Relaxed structures from a DFT study of As on Se's site at the Zn core of the 30° Shockley partial in ZnSe (F-43m)

They can include metastable forms and reference structures, such as a clean host or a free molecule. Learned potentials proposed many of the starting structures, and made any amorphous part.

Carriers that the clean core traps (288 Se and 288 Zn atoms, charge -2), relaxed in r2SCAN:
576
Lattice="21.4935 -19.6491 0.9503 20.2659 19.6491 -1.1305 0 0 16.0278" pbc="T T T"
Se 11.011 9.368 -0.535
Zn 27.238 10.266 -0.522
Se 27.236 12.694 -0.484
Se 15.692 6.108 -0.378
Zn 24.956 6.978 -0.411
Se 17.99 9.382 -0.376
Se 24.937 9.419 -0.429
Zn 13.332 10.175 -0.436
Zn 20.302 10.21 -0.375
Se 13.361 12.647 -0.432
Se 20.316 12.663 -0.353
Zn 15.687 13.458 -0.361
Zn 22.631 13.502 -0.386
Zn 22.725 3.686 -0.267
Se 22.664 6.134 -0.349
Zn 18.002 6.925 -0.344
Se 22.667 15.95 -0.318
Zn 18.075 16.758 -0.269
Se 25.245 -0.423 -0.069
Zn 20.61 0.406 -0.085
Zn 27.498 0.46 -0.088
Zn 13.694 0.389 -0.034
Se 16.161 -3.692 0.145
Zn 18.448 -2.866 0.082
Zn 25.428 -2.883 0.121
Se 27.865 -6.954 0.249
Se 30.208 -3.636 0.238
Se 13.916 -6.966 0.329
Zn 30.19 -6.135 0.328
Zn 11.544 -2.863 0.286
Zn 9.289 -6.143 0.541
Se 9.271 -3.728 0.613
Zn 32.56 -2.921 0.578
Se 37.236 -3.725 0.663
Zn 4.724 -2.848 0.747
Se 39.693 -0.429 0.805
Se 4.806 -0.4 0.852
Se 32.778 -0.423 0.857
Zn 37.413 0.411 0.858
Zn 9.391 0.281 1.047
Zn 2.541 0.43 0.95
Se 37.583 2.863 1.058
Zn 5.122 3.677 1.19
Zn 33.082 3.794 1.202
Se 33.064 6.213 1.271
Zn 30.744 0.667 1.394
Se 9.817 2.759 1.364
Zn 7.52 6.895 1.397
Se 30.754 3.038 1.453
Se 12.167 6.038 1.536
Zn 28.41 7.036 1.46
Se 28.405 9.461 1.47
Zn 26.084 13.516 1.533
Zn 12.173 3.533 1.589
Se 26.129 6.164 1.589
Zn 14.48 6.879 1.613
Se 14.496 9.353 1.574
Se 21.467 9.396 1.627
Zn 16.813 10.18 1.624
Zn 23.772 10.232 1.581
Se 16.842 12.644 1.642
Se 23.774 12.674 1.608
Se 16.955 2.848 1.724
Se 23.898 2.859 1.745
Zn 19.252 3.667 1.746
Zn 26.163 3.726 1.663
Se 19.187 6.121 1.665
Zn 21.489 6.947 1.653
Zn 19.162 13.475 1.655
Se 19.214 15.932 1.725
Zn 21.538 16.778 1.7
Se 21.784 -0.42 1.934
Se 28.71 -0.412 1.94
Zn 17.147 0.398 1.915
Zn 24.066 0.412 1.917
Se 14.879 -0.427 1.971
Se 24.252 -16.765 2.104
Zn 19.638 -15.946 2.132
Se 19.626 -3.683 2.095
Se 26.637 -3.679 2.146
Zn 14.972 -2.869 2.137
Zn 21.927 -2.872 2.083
Se 19.701 -13.494 2.206
Se 26.66 -13.505 2.222
Zn 22.025 -12.673 2.187
Se 22.04 -10.216 2.208
Zn 17.412 -9.389 2.247
Zn 24.364 -9.409 2.225
Se 17.381 -6.947 2.227
Se 24.352 -6.947 2.19
Zn 26.676 -6.152 2.236
Zn 19.687 -6.132 2.177
Zn 28.965 -2.898 2.199
Zn 15.12 -12.642 2.292
Se 29.02 -10.267 2.316
Se 15.101 -10.209 2.327
Zn 12.747 -6.134 2.333
Se 12.702 -3.716 2.284
Zn 31.341 -9.449 2.403
Se 31.357 -6.964 2.352
Zn 10.457 -9.384 2.481
Se 10.444 -6.961 2.528
Zn 33.692 -6.189 2.517
Se 33.741 -3.711 2.583
Zn 8.133 -2.822 2.626
Se 5.828 -3.705 2.734
Zn 36.088 -2.907 2.67
Se 36.238 -0.438 2.846
Zn 40.858 0.418 2.817
Se 1.38 -0.412 2.945
Zn 6.015 0.371 2.862
Zn 33.989 0.46 2.882
Se 8.224 -0.463 2.976
Zn 36.474 3.715 3.074
Se 6.263 2.842 3.193
Se 34.152 2.891 3.186
Zn 31.907 7.027 3.292
Zn 8.664 3.504 3.38
Se 8.673 6.029 3.405
Se 29.587 6.24 3.45
Zn 29.556 3.827 3.472
Zn 10.989 6.871 3.517
Se 11.007 9.358 3.469
Zn 27.237 10.266 3.486
Se 27.235 12.693 3.522
Se 13.434 2.796 3.632
Se 15.689 6.1 3.626
Zn 24.956 6.978 3.596
Se 17.989 9.38 3.63
Se 24.937 9.418 3.578
Zn 13.329 10.17 3.569
Zn 20.301 10.209 3.632
Se 13.359 12.644 3.574
Zn 15.685 13.457 3.645
Zn 22.63 13.501 3.621
Se 27.334 2.89 3.671
Zn 15.727 3.636 3.702
Zn 22.726 3.686 3.74
Se 22.664 6.134 3.659
Zn 17.999 6.921 3.661
Se 20.316 12.662 3.654
Se 22.668 15.949 3.692
Zn 18.074 16.757 3.737
Se 20.438 2.854 3.763
Se 11.442 -0.511 3.857
Se 18.323 -0.418 3.936
Se 25.246 -0.424 3.938
Zn 20.606 0.405 3.922
Zn 27.498 0.459 3.918
Zn 13.651 0.325 3.978
Se 20.77 -16.777 4.127
Zn 23.105 -15.948 4.11
Se 16.152 -3.686 4.148
Se 23.116 -3.684 4.099
Zn 18.443 -2.866 4.088
Zn 25.429 -2.884 4.129
Se 23.172 -13.489 4.187
Zn 18.564 -12.665 4.218
Zn 25.506 -12.684 4.219
Se 18.565 -10.217 4.245
Se 25.528 -10.218 4.234
Zn 20.882 -9.401 4.213
Se 20.859 -6.948 4.184
Zn 16.209 -6.125 4.231
Zn 23.174 -6.142 4.185
Se 30.207 -3.635 4.245
Se 16.246 -13.49 4.283
Zn 13.939 -9.389 4.339
Zn 27.861 -9.425 4.301
Se 13.912 -6.959 4.331
Se 27.864 -6.947 4.255
Zn 30.191 -6.133 4.336
Zn 11.562 -2.843 4.325
Se 11.624 -10.197 4.467
Zn 9.285 -6.129 4.551
Se 9.27 -3.72 4.61
Zn 32.559 -2.919 4.584
Se 37.235 -3.727 4.669
Zn 4.724 -2.849 4.758
Se 39.693 -0.429 4.81
Se 4.806 -0.401 4.875
Se 32.773 -0.424 4.861
Zn 37.413 0.411 4.86
Zn 2.54 0.429 4.962
Se 37.583 2.862 5.065
Zn 5.111 3.681 5.182
Zn 33.08 3.796 5.21
Se 33.063 6.215 5.278
Zn 30.747 0.666 5.425
Se 9.898 2.766 5.436
Zn 7.513 6.908 5.373
Se 30.754 3.037 5.461
Se 12.186 6.083 5.542
Zn 28.41 7.034 5.466
Se 28.405 9.459 5.477
Zn 26.091 13.521 5.538
Zn 12.207 3.603 5.587
Se 26.129 6.163 5.596
Zn 14.501 6.898 5.618
Se 14.503 9.367 5.581
Se 21.468 9.398 5.634
Zn 16.819 10.186 5.63
Zn 23.774 10.236 5.588
Se 16.844 12.649 5.648
Se 23.779 12.68 5.615
Se 16.95 2.848 5.728
Zn 26.163 3.725 5.67
Se 19.185 6.121 5.672
Zn 21.488 6.948 5.66
Zn 19.163 13.477 5.662
Se 19.212 15.933 5.732
Zn 21.535 16.779 5.706
Zn 10.273 0.28 5.765
Se 23.898 2.858 5.752
Zn 19.248 3.667 5.752
Se 21.783 -0.42 5.939
Se 28.708 -0.413 5.948
Zn 17.147 0.4 5.927
Zn 24.066 0.411 5.923
Se 14.881 -0.43 5.988
Se 24.246 -16.766 6.111
Zn 19.639 -15.947 6.139
Se 19.624 -3.683 6.099
Zn 21.926 -2.872 6.089
Se 19.702 -13.494 6.214
Se 26.657 -13.502 6.223
Zn 22.026 -12.673 6.195
Se 22.04 -10.216 6.216
Zn 24.365 -9.41 6.233
Se 17.38 -6.947 6.231
Se 24.352 -6.948 6.198
Zn 26.676 -6.153 6.246
Zn 19.687 -6.132 6.183
Se 26.637 -3.68 6.154
Zn 14.981 -2.869 6.155
Zn 28.964 -2.899 6.206
Zn 15.119 -12.641 6.298
Se 29.018 -10.259 6.314
Se 15.1 -10.208 6.332
Zn 17.412 -9.389 6.253
Zn 12.75 -6.149 6.348
Se 12.714 -3.73 6.302
Zn 31.343 -9.452 6.408
Se 31.357 -6.966 6.358
Zn 10.457 -9.388 6.487
Se 10.444 -6.966 6.531
Zn 33.693 -6.189 6.523
Se 33.741 -3.71 6.589
Zn 8.163 -2.853 6.645
Se 5.843 -3.695 6.741
Zn 36.088 -2.907 6.677
Zn 40.853 0.419 6.824
Se 8.213 -0.435 6.903
Se 36.239 -0.438 6.852
Zn 5.981 0.446 6.871
Zn 33.988 0.455 6.885
Se 1.373 -0.412 6.952
Zn 36.473 3.715 7.08
Se 6.275 2.885 7.191
Se 34.152 2.888 7.19
Zn 31.906 7.028 7.3
Zn 8.673 3.621 7.367
Se 8.666 6.1 7.399
Zn 29.556 3.828 7.479
Se 29.586 6.24 7.457
Zn 11.002 6.882 7.531
Se 11.011 9.368 7.479
Zn 27.237 10.266 7.492
Se 27.236 12.694 7.53
Se 13.445 2.827 7.638
Se 15.692 6.108 7.636
Zn 24.956 6.978 7.603
Se 17.99 9.382 7.638
Se 24.937 9.419 7.585
Zn 13.332 10.175 7.578
Zn 20.302 10.21 7.639
Se 13.361 12.648 7.582
Zn 22.631 13.502 7.628
Se 27.334 2.89 7.679
Zn 15.748 3.647 7.715
Zn 22.725 3.686 7.747
Se 22.664 6.134 7.665
Zn 18.002 6.925 7.67
Se 20.316 12.663 7.661
Zn 15.687 13.459 7.653
Se 22.667 15.95 7.696
Zn 18.075 16.758 7.745
Se 20.437 2.854 7.768
Se 11.451 -0.464 7.936
Se 18.329 -0.419 7.943
Se 25.244 -0.424 7.945
Zn 20.61 0.406 7.929
Zn 27.496 0.459 7.926
Zn 13.694 0.389 7.98
Se 20.77 -16.776 8.135
Zn 23.105 -15.947 8.12
Se 23.114 -3.684 8.106
Zn 18.448 -2.866 8.096
Zn 25.427 -2.884 8.135
Se 23.174 -13.489 8.195
Zn 18.562 -12.665 8.225
Zn 25.511 -12.688 8.228
Se 25.529 -10.222 8.242
Zn 20.88 -9.4 8.219
Se 20.858 -6.947 8.191
Zn 16.213 -6.131 8.238
Zn 23.172 -6.141 8.192
Se 16.16 -3.692 8.158
Se 16.245 -13.49 8.289
Se 18.564 -10.216 8.251
Zn 13.94 -9.395 8.347
Zn 27.865 -9.435 8.312
Se 13.916 -6.966 8.342
Se 27.865 -6.955 8.263
Zn 30.19 -6.135 8.342
Se 30.206 -3.636 8.252
Zn 11.544 -2.863 8.3
Se 11.623 -10.196 8.475
Zn 9.289 -6.143 8.554
Se 9.271 -3.728 8.626
Zn 32.558 -2.92 8.589
Se 37.236 -3.725 8.676
Zn 4.724 -2.848 8.761
Se 39.692 -0.429 8.819
Se 4.806 -0.4 8.866
Se 32.774 -0.424 8.868
Zn 37.412 0.411 8.869
Zn 2.541 0.43 8.964
Zn 9.391 0.281 9.061
Se 37.582 2.863 9.072
Zn 5.122 3.677 9.204
Zn 33.081 3.795 9.215
Se 33.064 6.214 9.285
Zn 30.742 0.667 9.41
Se 9.817 2.759 9.378
Zn 7.52 6.895 9.411
Se 30.754 3.038 9.466
Se 12.167 6.038 9.55
Zn 28.41 7.036 9.474
Se 28.405 9.461 9.484
Zn 26.084 13.516 9.547
Zn 12.173 3.533 9.603
Se 26.129 6.164 9.603
Zn 14.48 6.879 9.627
Se 14.496 9.354 9.588
Se 21.467 9.396 9.64
Zn 16.813 10.18 9.638
Zn 23.772 10.232 9.595
Se 23.774 12.674 9.622
Se 16.955 2.848 9.738
Zn 26.163 3.725 9.677
Se 19.187 6.121 9.679
Zn 21.489 6.947 9.667
Se 16.842 12.644 9.655
Zn 19.162 13.475 9.669
Se 19.214 15.932 9.739
Zn 21.538 16.778 9.713
Se 23.898 2.859 9.759
Zn 19.252 3.667 9.76
Se 21.783 -0.42 9.948
Zn 17.147 0.398 9.929
Zn 24.066 0.412 9.932
Se 14.879 -0.427 9.985
Se 28.709 -0.413 9.954
Se 24.252 -16.765 10.118
Zn 19.638 -15.946 10.146
Se 19.626 -3.683 10.109
Zn 21.927 -2.872 10.097
Se 19.701 -13.494 10.22
Se 26.66 -13.505 10.236
Zn 22.025 -12.673 10.201
Se 22.04 -10.216 10.222
Zn 24.364 -9.409 10.239
Se 17.381 -6.947 10.241
Se 24.352 -6.947 10.204
Zn 19.687 -6.132 10.191
Se 26.636 -3.68 10.159
Zn 14.972 -2.869 10.15
Zn 28.964 -2.899 10.212
Zn 15.12 -12.642 10.305
Se 29.02 -10.267 10.33
Se 15.102 -10.209 10.341
Zn 17.412 -9.389 10.261
Zn 26.676 -6.152 10.25
Zn 12.747 -6.134 10.347
Se 12.702 -3.716 10.298
Zn 31.341 -9.449 10.417
Se 31.357 -6.964 10.366
Zn 10.457 -9.383 10.495
Se 10.444 -6.961 10.542
Zn 33.692 -6.187 10.531
Se 33.74 -3.709 10.596
Zn 8.133 -2.822 10.64
Se 5.828 -3.705 10.748
Zn 36.087 -2.907 10.683
Zn 40.858 0.418 10.831
Se 36.238 -0.437 10.859
Zn 6.015 0.371 10.876
Zn 33.987 0.456 10.893
Se 8.224 -0.463 10.989
Se 1.38 -0.412 10.959
Zn 36.473 3.715 11.088
Se 6.263 2.842 11.207
Se 34.152 2.889 11.198
Zn 31.907 7.027 11.306
Zn 8.664 3.504 11.394
Se 8.673 6.029 11.419
Zn 29.556 3.827 11.486
Se 29.587 6.24 11.463
Zn 10.989 6.871 11.531
Se 11.007 9.358 11.483
Zn 27.237 10.266 11.5
Se 27.236 12.693 11.536
Se 13.434 2.796 11.646
Se 15.689 6.1 11.64
Zn 24.956 6.978 11.61
Se 17.989 9.38 11.644
Se 24.937 9.418 11.592
Zn 13.329 10.171 11.582
Zn 20.301 10.209 11.646
Se 13.359 12.644 11.588
Zn 22.63 13.501 11.635
Se 27.334 2.891 11.685
Zn 15.727 3.636 11.716
Se 22.664 6.134 11.673
Zn 17.999 6.921 11.675
Se 20.316 12.662 11.668
Zn 15.685 13.457 11.659
Se 22.667 15.949 11.705
Se 20.438 2.854 11.777
Zn 22.726 3.686 11.754
Zn 18.074 16.757 11.75
Se 11.442 -0.51 11.871
Zn 20.606 0.405 11.936
Zn 27.498 0.46 11.932
Se 18.323 -0.418 11.95
Se 25.246 -0.424 11.952
Zn 13.651 0.325 11.992
Se 20.77 -16.776 12.141
Zn 23.105 -15.948 12.124
Se 23.116 -3.684 12.113
Zn 18.443 -2.866 12.102
Zn 25.429 -2.884 12.143
Se 23.172 -13.489 12.201
Zn 18.563 -12.665 12.232
Zn 25.506 -12.684 12.233
Se 25.528 -10.218 12.247
Zn 20.882 -9.4 12.227
Se 20.859 -6.948 12.198
Zn 16.21 -6.125 12.244
Zn 23.174 -6.142 12.199
Se 16.152 -3.686 12.162
Se 16.246 -13.49 12.297
Se 18.566 -10.217 12.259
Zn 27.861 -9.425 12.315
Se 13.912 -6.959 12.345
Se 27.864 -6.947 12.269
Zn 30.191 -6.133 12.35
Se 30.206 -3.635 12.259
Zn 11.562 -2.843 12.339
Zn 13.939 -9.389 12.353
Se 11.624 -10.196 12.481
Zn 9.285 -6.129 12.565
Se 9.27 -3.72 12.624
Zn 32.559 -2.919 12.598
Se 37.235 -3.726 12.683
Zn 4.724 -2.849 12.771
Se 39.693 -0.429 12.824
Se 4.806 -0.401 12.889
Se 32.774 -0.423 12.877
Zn 37.413 0.411 12.875
Zn 2.54 0.429 12.975
Se 37.584 2.863 13.079
Zn 5.11 3.681 13.196
Zn 33.081 3.796 13.222
Se 33.064 6.215 13.292
Zn 30.747 0.668 13.434
Zn 7.514 6.909 13.387
Se 9.898 2.766 13.45
Se 30.754 3.039 13.474
Zn 28.41 7.034 13.48
Se 28.405 9.459 13.491
Zn 12.207 3.603 13.601
Se 12.186 6.083 13.555
Se 26.129 6.163 13.61
Zn 14.501 6.898 13.632
Se 14.503 9.367 13.595
Se 21.468 9.398 13.647
Zn 16.819 10.187 13.644
Zn 23.774 10.236 13.602
Se 23.779 12.68 13.629
Zn 26.091 13.521 13.552
Se 16.95 2.848 13.742
Zn 26.164 3.725 13.684
Se 19.185 6.122 13.686
Zn 21.488 6.948 13.674
Se 16.844 12.649 13.662
Zn 19.163 13.477 13.676
Se 19.212 15.934 13.746
Zn 21.535 16.779 13.72
Zn 10.273 0.281 13.779
Se 23.898 2.858 13.766
Zn 19.248 3.667 13.766
Zn 17.147 0.4 13.941
Zn 24.066 0.412 13.937
Se 14.881 -0.43 14.002
Se 21.784 -0.42 13.953
Se 28.708 -0.412 13.961
Se 24.246 -16.766 14.125
Se 19.625 -3.683 14.113
Zn 21.927 -2.872 14.103
Zn 19.64 -15.946 14.153
Se 19.702 -13.494 14.228
Se 26.657 -13.502 14.237
Zn 22.026 -12.673 14.209
Se 22.041 -10.216 14.23
Zn 24.365 -9.41 14.247
Se 17.381 -6.947 14.245
Se 24.353 -6.947 14.212
Zn 19.687 -6.132 14.197
Se 26.637 -3.68 14.168
Zn 14.981 -2.869 14.169
Zn 28.965 -2.898 14.22
Zn 15.12 -12.64 14.311
Se 29.019 -10.259 14.328
Se 15.101 -10.207 14.346
Zn 17.412 -9.389 14.267
Zn 26.677 -6.153 14.26
Se 12.714 -3.73 14.316
Zn 31.343 -9.452 14.422
Se 31.358 -6.965 14.372
Zn 12.75 -6.149 14.362
Zn 10.457 -9.388 14.501
Se 10.444 -6.966 14.545
Zn 33.693 -6.188 14.537
Se 33.741 -3.71 14.604
Zn 8.163 -2.853 14.659
Zn 36.088 -2.907 14.69
Se 5.843 -3.695 14.755
Zn 40.853 0.419 14.838
Se 8.213 -0.435 14.917
Se 36.241 -0.438 14.867
Zn 5.981 0.446 14.885
Zn 33.991 0.457 14.9
Se 1.373 -0.412 14.966
Zn 36.475 3.716 15.094
Se 6.275 2.885 15.205
Se 34.153 2.89 15.204
Zn 31.906 7.027 15.313
Zn 8.673 3.621 15.381
Se 8.666 6.1 15.413
Zn 29.556 3.828 15.493
Se 29.586 6.241 15.471
Zn 11.002 6.882 15.545
Se 13.445 2.827 15.651
Se 27.334 2.891 15.693
Zn 15.748 3.647 15.729
Se 20.438 2.854 15.782
Se 11.451 -0.464 15.949
Se 18.329 -0.419 15.957
Se 20.77 -16.776 16.149
Zn 23.105 -15.947 16.134
Se 23.115 -3.683 16.12
Se 23.174 -13.489 16.209
Zn 18.563 -12.664 16.239
Zn 25.511 -12.688 16.242
Zn 20.881 -9.4 16.233
Se 20.858 -6.947 16.205
Zn 23.173 -6.141 16.206
Se 16.245 -13.489 16.303
Se 18.565 -10.216 16.265
Se 25.529 -10.221 16.256
Zn 27.865 -9.436 16.326
Zn 16.213 -6.131 16.252
Zn 13.94 -9.395 16.361
Se 11.623 -10.196 16.489
